Simulation summary

single Cl2 molecule on suspended graphene with a one-ring hexavacancy whose 6 edge carbons are substituted by nitrogen, physisorbed configuration by r²SCAN+rVV10 → center-of-mass height h_COM measured from the sheet midplane 2.37 Å, in-plane separation between the molecular center of mass (COM) and the center of the defect 0.29 Å, acute angle between the molecule's axis and the sheet's normal 48 degrees, atoms-in-molecules (AIM) net charge of the molecule -0.04 e, nearest Cl–N distance (Cl in the molecule, N in the sheet) 2.90 Å, Cl-Cl bond length in the molecule 2.002 Å
one H2S molecule on free-standing nanoporous monolayer h-BN (one six-atom ring removed, 6 rim atoms each terminated by one H), physisorbed configuration by r²SCAN+rVV10 → center-of-mass height h_COM measured from the sheet midplane 2.69 Å, in-plane separation between the molecular center of mass (COM) and the center of the defect 0.39 Å, angle between the line from the molecule's S to the mean of its H and the normal that points away from the sheet 124 degrees, atoms-in-molecules (AIM) net charge of the molecule 0.01 e, nearest H–N distance (H in the molecule, N in the sheet) 2.73 Å, shortest distance from the molecule's H to the sheet's H 2.41 Å
pristine freestanding hexagonal SiO2 bilayer with one HF molecule on it, physisorbed configuration by r²SCAN+rVV10 → center-of-mass height h_COM measured from the sheet midplane 3.77 Å, angle between the line from the molecule's F to its H and the normal that points away from the sheet 117 degrees, atoms-in-molecules (AIM) net charge of the molecule -0.03 e, nearest H–O distance (H in the molecule, O in the sheet) 1.86 Å, F-H bond length in the molecule 0.939 Å, maximum atomic displacement in the sheet 0.17 Å